PtAu (P63/mmc) by EAM (force field) → energy per atom referenced to the CuPt-type structure 0.200 meV/atom
AgPd (Fd-3m) by EAM (force field) → energy per atom referenced to the CuPt-type structure 0.340 meV/atom